monoclinic GaGe₁₄VO₃₂ (Cm, #8) | HSE06 | calculated band gap with SOC 2.37 eV